First-principles data

Calculations on Ga on Zn's site in ZnGa2SiAs4 in I-42m (in the growth that favours it most) with r²SCAN with HSE06 band edges yield a formation energy in the +1 charge state with the Fermi level at the valence band maximum of -0.41 eV, a formation energy in the 0 charge state with the Fermi level at the valence band maximum of 1.26 eV and a formation energy in the -1 charge state with the Fermi level at the valence band maximum of 3.39 eV.

Calculations on a random solid solution of Co2MnSi0.25Sn0.75 in Fm-3m with DFT (r2SCAN) yield a mixing enthalpy of 18.9 meV atom⁻¹, an interaction parameter Ω of 0.404 eV per shared site, a spin magnetisation per atom of 1.27 μ_B/atom, a ρ_calc of 8.87 g/cm3 and a volume expansion relative to Vegard's rule of 0.1 %.